Calculated properties

We ran optB88-vdW//rev-vdW-DF2 on CH₃_ad on the Al₃Sc(111) facet terminated by both Al and Sc and already bearing Cl adatoms at an areal density of 8.6 nm⁻² (slab cell with a surface area of 1.16 nm²) (remark: the same calculation in rev-vdW-DF2 missed its lab check on clean surfaces) and found that its binding energy to the surface (negative if bound) is -1.90 eV and its adsorption energy difference from the bare surface (positive if weaker) is 0.24 eV.
We ran r2SCAN ΔSCF on r2SCAN+rVV10 geometries on a C atom (bonded to 3 H and C; one of 3 alike) of intact adsorbed tBuCOOH on Ru(0001), with a quarter layer of O in hcp hollows (2×2) (coverage 0.99 per nm²) (remark: not checked against measurements; the hole is probably overscreened in this small cell; a charge-transfer final state, so the main line may lie higher) and found that its core-level C 1s binding-energy shift (relative to C bonded to 3 H and C in gaseous tBuCOOH, a mean over 3 such atoms, after adding the adsorbate-free surface's work function) is 0.09 eV and its final-state (screening) part of the C 1s shift (relative to C bonded to 3 H and C in gaseous tBuCOOH, a mean over 3 such atoms, after adding the adsorbate-free surface's work function) is -0.80 eV.
When Pd_3 cluster on the clean TaC(100) surface (lowest-energy structure found, unreacted with the surface) is calculated with RPBE (remark: the same calculation in r2SCAN+rVV10 missed its lab check; this method wrongly makes the bulk metal magnetic), the formation energy per atom with respect to bulk metal is 0.19 eV.
We ran ωB97M-V without VV10//ωB97X-D3(BJ) on gaseous Co(CO)(NO)(thf) (name: carbonyl(nitrosyl)(tetrahydrofuran)cobalt) (remark: not checked against measurements; spin-contaminated) and found that its isotropic static electronic polarizability is 16.7 Å³.
We ran DFT-PBEsol on the band of the bend of CH bonded to two C and Ru (mixed with the skeletal bend at CH bonded to two C and Ru; the 4th highest in wavenumber of 4 such; 6 modes per cell) at the reacting site after the step N-H* + Ru(EtCp)(dmpd) → N-Ru(EtCp)* + Hdmpd (dmpd = 2,4-dimethylpentadienyl) on β-phase Si₃N₄ (0001) surface with areal densities of 6.0 NH₂/nm² and 6.0 NH/nm² (1.5 nm² per periodic cell) (remark: such values missed their lab check in r2SCAN+rVV10; the product may have lower forms) and found that its intensity-weighted band centre (harmonic) is 838 1/cm.
When an O atom (neighbours Ga at 1.80 Å (which has 4 O), In at 2.07 Å (6 O), In at 2.20 Å (4 O); 2.87 Å from the defect) at an O vacancy with one H 2.6 Å away (charge -1; as H on metal; the missing O was bonded to 2 In and 1 Ga; the metals nearest to the vacant site are Ga at 1.6 Å, In at 1.9 Å, In at 2.0 Å, Ga at 3.6 Å and In at 3.7 Å) in amorphous In-Ga oxide (In:Ga = 1:1) is calculated with DFT (r2SCAN) (remark: not checked against measurements; a learned potential made the glass; metals trap two of the electrons, and in HSE06 such forms are almost never as stable as charge +1; without the cell's charged background, about 0.2 eV higher per unit of positive charge; with the core hole its sign may differ), the initial-state contribution to the O 1s binding energy shift from the average over O atoms in the defect-free film is 0.11 eV and the initial-state oxygen 1s core-electron binding energy minus that of the same atom without the defect is -0.28 eV.
We ran r2SCAN+rVV10 on r2SCAN geometries on cleavage on the (100) plane of HfO2 (space group Pca21) (polar orthorhombic structure, axes b < c < a, cut between atomic planes 0.17 Å apart, with O outermost on both sides) (remark: not checked against measurements; may depend on the slab's thickness; not fully relaxed) and found that its work of cleavage into two relaxed (1×1) surfaces is 3.99 J/m2.
We ran HSE06-D3(BJ)//r2SCAN+rVV10 on the reaction Sn(NMe2)4 → Sn(NMe2)3* + NMe2* (dissociative adsorption) on bare Si(100), with buckled dimers (p(2×2)) (1.18 nm² cell) (remark: its k-points omit Γ, so the gap may be too wide) and found that its theoretical E_gap (thin slab, incl. surface states, before reaction) is 0.80 eV, its position of the slab's highest filled level on the vacuum scale prior to the reaction step is -5.50 eV, its lowest unoccupied orbital energy of the unreacted slab on the vacuum scale is -4.70 eV and its theoretical E_LUMO − E_HOMO of the thin slab with the products on the surface (surface states counted) is 0.99 eV.
We ran binary-encounter-Bethe (BEB) theory on Hartree-Fock orbitals with an ωB97M-V threshold on gaseous AsCl2Br (name: bromodichloroarsine) (remark: this method missed its lab check) and found that its peak electron-impact TICS is 13.2 Å².
When Au on Si's site in 3C-SiC (space group F-43m) (net spin 1 μB at charge +2 and 2 μB at charge +1) is calculated with HISS (remark: such values missed their lab check), the lattice relaxation energy in charge state +2, starting from the relaxed structure of charge state +1 is 0.24 eV, the S_HR in charge state +2, from the geometry of charge state +1 is 4.1, the effective vibrational quantum ħΩ at charge +2 along the generalized coordinate Q between charge states +2 and +1 is 45 meV, the lattice relaxation energy in charge state +1, starting from the relaxed structure of charge state +2 is 0.25 eV, the S_HR in charge state +1, from the geometry of charge state +2 is 4.2 and the effective vibrational quantum ħΩ at charge +1 along the generalized coordinate Q between charge states +2 and +1 is 48 meV.
We ran harmonic transition-state theory on r2SCAN+rVV10//rev-vdW-DF2 on SiH₂I₂(ads) → SiH₂I(ads) + I(ads) on tetragonal WSi₂(112) (Si termination, Si precoverage 14.5 nm⁻²) (slab cell with a surface area of 1.24 nm²) (remark: the same calculation in rev-vdW-DF2 missed its lab check on clean surfaces' barriers; the surface itself rearranges; the layer rearranges into a lower form than its reference; an adsorbed state may be short-lived; the barrier may be far too high, as the path may not begin at the reactant's lowest pose; the search may have missed a lower arrangement of the layer) and found that its log10 k_f(200 °C) in s⁻¹ is 8.0, its log10 k_f(300 °C) in s⁻¹ is 8.8 and its log10 k_f(400 °C) in s⁻¹ is 9.3.
When the reaction PH2* + H* → PH* + H2(g) (elimination from an adsorbed fragment; the group's H leaves with the other site's H) at neighbouring atoms of two dimers in one row (Ge-PH2 and Ge-H) on otherwise H-terminated Ge(001)-(2×1) (in-plane supercell area 2.56 nm²) is calculated with rev-vdW-DF2//r2SCAN+rVV10 (remark: not checked against measurements; a spin crossing wasn't calculated), the forward activation energy is 1.89 eV.
When the (Cᵢ–Be_{C}) defect complex in cubic diamond (carbon) (charge state -1, total spin 1/2, approximate point group C1) is calculated with hybrid DFT (HSE06) (remark: this charge is never the stable one), the total spin population on the Be atoms is 0.01 electrons and the total spin population on the C atoms is 0.99 electrons.
We ran TASK on r2SCAN geometries on Zn₂SnO₄ (P₄₁₂₂) with 25% of the Sn sites occupied by Ta (3.1×10²¹ cm⁻³) (neutral dopants arranged periodically, fixed undoped r2SCAN cell, without spin-orbit interaction) (remark: not checked against measurements; dopant states pin the Fermi level, so the carrier count is an estimate) and found that its energy shift upon doping of the lowest component of the split valence band maximum is -0.354 eV, its weight of the lowest split VBM level in the spectral function is 20 %, its ΔE on doping of the 2nd-lowest split VBM level is -0.124 eV, its spectral weight in the next-to-lowest level arising from valence band edge splitting is 53 %, its third-lowest valence band edge sublevel shift on doping is 0.053 eV and its third-lowest split VB-edge level spectral weight is 22 %.
When SiHI₂* → SiHI* + I* on a RuSi(110) slab (CsCl type, Ru/Si-terminated) with a preadsorbed Si coverage of 14.4 nm⁻² (slab cell with a surface area of 0.97 nm²) is calculated with harmonic transition-state theory on r2SCAN+rVV10//rev-vdW-DF2 (remark: the same calculation in rev-vdW-DF2 missed its lab check on clean surfaces' barriers; the surface itself rearranges), the log10 k_b (s⁻¹ per site, unit coverages) at 300 °C is 7.8.
When P trapped at a vacancy of Ta in tantalum disilicide (space group P6₂22) (P adjacent to 7 Si and 2 Ta) is calculated with RPBE on rescaled r2SCAN geometries (remark: not checked against measurements), the binding energy E_b between the vacancy and the P interstitial (zero-point vibrations omitted, positive if binding is favourable) is 2.95 eV and the energy released when the vacancy captures an interstitial P atom (positive if exothermic, with r²SCAN zero-point correction) is 2.97 eV.
When an O atom (bonded to 1 In, 1 Ga and 1 Zn; to 1 In, 1 Ga and 2 Zn without the defect; 1.73 Å from the defect) at an O vacancy (charge 0; the missing O was bonded to 1 In and 2 Zn; nearest metals Zn at 1.9 Å, Zn at 2.0 Å, Ga at 2.7 Å, In at 2.7 Å and Zn at 3.5 Å) in non-crystalline In–Ga–Zn oxide with [In]:[Ga]:[Zn] = 1:1:2 is calculated with HSE06 on r2SCAN geometries (remark: such values missed their lab check; a learned potential made the glass; the sign means little, as η is near 1), the nuclear quadrupole coupling constant C_Q of ¹⁷O is -3.38 MHz.
We ran r2SCAN ΔSCF on a Ga atom (with a share of the trapped electrons; neighbours O at 1.89, 1.96 and 1.97 Å; nearest metal Zn at 2.41 Å; 5.71 Å from the defect) at interstitial H (charge -1; as a hydroxyl; nearest metals Zn at 2.2 Å, Zn at 2.4 Å, Zn at 2.4 Å, Zn at 2.5 Å and Zn at 2.6 Å) in amorphous Ga-Zn oxide (Ga:Zn = 1:2) (remark: not checked against measurements; a learned potential made the glass; metals trap two of the electrons, and in HSE06 such forms are almost never as stable as charge +1; includes a lasting rearrangement of the glass; without the cell's charged background, about 0.2 eV higher per unit of positive charge) and found that its Ga 2p core-level binding energy shift relative to the Ga average in the defect-free film is -0.43 eV.
We ran ωB97X-D3(BJ) on the gas-phase conversion of Ta(CH₃)₃Cl₂ to Ta(CH₃)₃ClI via protonolysis by HI with release of HCl and found that its entropy change from separated reactants to the transition state on the singlet potential energy surface at 298 K and 1 bar is -159.7 J/(mol K) and its zero-point energy correction to the activation enthalpy from separated reactants (singlet pathway) is 4.1 kJ/mol.
We ran rev-vdW-DF2 on CHC* dissociation to C2* and H* on C54-phase TiSi₂(131) with mixed Si/Ti termination (indexed with a < b < c) and found that its d(C–H) at the transition state for the bond being cleaved is 1.62 Å, its ν_imag of the transition state (magnitude, slab frozen) is 1042 1/cm, its net Bader charge of the adsorbate at the transition state is -2.36 e and its ΔZPE‡ (forward) is -0.13 eV.
We ran harmonic transition-state theory on rev-vdW-DF2 on the reaction Rh(EtCp)* → Rh* + (EtCp)* on Rh(211) (remark: this method missed its lab check on barriers; an adsorbate's ring lies on the surface, and has nearly left its metal; an earlier saddle may be higher) and found that its log10 k_f(200 °C) in s⁻¹ is 6.5, its log10 k_f(300 °C) in s⁻¹ is 7.6 and its log10 k_f(400 °C) in s⁻¹ is 8.4.
When the reaction 1/2 O2(g) → O(surface) on initially unpassivated iridium (111) surface with oxygen adsorbed to an areal density of 3.9 atoms/nm² (0.76 nm² slab cell) is calculated with RPBE//r2SCAN+rVV10 (remark: r2SCAN+rVV10 missed its lab check), the avg. reaction energy, zero to current coverage is -1.39 eV and the average reaction energy from 1.3 per nm² to this coverage is -1.36 eV.
We ran HSE06 on r2SCAN geometries on an O atom (bonded to 2 Ga and 1 Zn; 3.43 Å from the defect) at an O vacancy (charge +2; the missing O was bonded to 1 In and 2 Ga; nearest metals Ga at 2.0 Å, In at 2.6 Å, Zn at 2.8 Å, Ga at 2.8 Å and Ga at 3.2 Å) in low-density amorphous InGaZnO₄ (5.24 g/cm³) (remark: such values missed their lab check; a learned potential made the glass; includes a lasting rearrangement of the glass) and found that its nuclear quadrupole coupling constant C_Q of ¹⁷O is 5.08 MHz.
We ran HSE06-D3(BJ)//r2SCAN+rVV10 on the reaction O-H* + Ta(NMe2)5 → O-Ta(NMe2)4* + HNMe2 (first ligand exchange) on hydroxylated monoclinic ZrO2(-111), with 4.5 bridging OH per nm² (1.33 nm² cell) (remark: not checked against measurements; includes a rearrangement of the surface) and found that its reactant E_ad (negative for exothermic adsorption) is -1.78 eV.